r²SCAN predicts that a slab model of the (110) surface of IrCoCuAl intermetallic (around 8 angstroms thick, outermost aluminum swapped out for ruthenium) (remark: doubtful: the cell isn't fully relaxed) has a work function Φ of 5.06 eV.

HSE06 gives C6 Hf3 N2 V4 Zr1 (space group #6) a calculated E_g of 0.00 eV.